At the DFT-r2SCAN level, the (001) surface of BaBi2B4O10 (P21/c) (ending in O over BO3, BiO, BaBi, O, B, 2 B, O, O, 2 O, 2 O, O, O, 2 B, B, O and BaBi2O, from the bulk band edges) shows a CBM depth below vacuum of 1.90 eV.

According to DFT-r2SCAN, the (20-1) surface of monoclinic GaAlO3 (C2/m) (ending in half a plane of Al over 2 O, from the bulk band edges) has a CBM depth below vacuum of 3.68 eV.